rhombohedral YLuO3 (space group R-3c), using the LaLuO3 cell parameters by GGA-PBEsol -> mean Y-site bond distance (CN = 3) 2.186 Å